First-principles data

| Formula | System | Theory | Remark | Switching barrier [meV per formula unit] |
|---|---|---|---|---|
| ZrO2:Ca (Pca2₁, 6.25% cation-site substitution, 3.12% of O sites vacant for charge balance) | (111) epitaxial film, 0% biaxial strain, alloy modeled by one Zr30Ca2O62 SQS, polarization reversal of 32 formula units along the lowest path found without constraints | HSE06 on r2SCAN+rVV10 geometries | not checked against measurements; the polar phase is strongly distorted | 57.1 |
| wurtzite AlN co-doped with Sr (25% of cation sites) and Zr (25% of cation sites) | stress-free, one Al24Sr12Zr12N48 SQS, homogeneous ferroelectric reversal along the path through the layered-hexagonal nonpolar reference | HSE06 on r2SCAN+rVV10 geometries | not checked against measurements | 183.0 |
| Hf0.5Zr0.5O2:Sc (Pca2₁, 12.5% cation-site substitution, 3.12% of O sites vacant for charge balance) | film orientation (001), biaxial strain +2%, one Hf14Zr14Sc4O62 SQS, switching path: uniform, via Pbcm, oxygen through the cation planes | HSE06 on r2SCAN+rVV10 geometries | not checked against measurements | 208.6 |
| wurtzite GaN co-doped with Mg (25% of cation sites) and Sn (25% of cation sites) | zero stress, single Ga24Mg12Sn12N48 SQS, lowest-energy unconstrained switching path found, 48 f.u. reversed | PBEsol | not checked against measurements | 87.5 |